Formula  Symmetry  Functional  Incompressibility [GPa]
strontium tin phosphide SrSnP  P4/nmm, No. 129  GGA-PBEsol  46